r²SCAN with HSE06 band edges run on Rb2WO4 (C2/m), interstitial O finished: unpaired electrons (charge +1) = 1, unpaired electrons (charge 0) = 0.00, unpaired electrons (charge -1) = 1, unpaired electrons (charge -2) = 0.00
r²SCAN with HSE06 band edges run on cubic double perovskite Ba2ScTaO6, La dopant on a Ba site (remark: further charges may be stable) finished: unpaired electrons (charge +1) = 0.00, unpaired electrons (charge 0) = 1
r²SCAN+rVV10 with HSE06 band edges run on Cd4ZnTe5 (R3m), Te vacancy, site 3a at 0 0 0.15 (remark: further charges may be stable) finished: unpaired electrons (charge +2) = 0.00, unpaired electrons (charge 0) = 0.00, unpaired electrons (charge -1) = 1
r²SCAN with HSE06 band edges run on MgZnS2 (P-4m2), Eu on Zn's site finished: unpaired electrons (charge +1) = 6, unpaired electrons (charge 0) = 7